DFT results

1. Nb5TaSb6 (space group No. 8), substitutional silicon impurity at the antimony site (Si_Sb) (site 1 of 6), 16.7% Si: DFT-r2SCAN cell parameter a 12.75 Å, b lattice parameter 3.639 Å, length of lattice vector c 11.08 Å, average distance from the impurity site to the 6 nearest atoms 2.614 Å, change in average atomic volume -3.471 %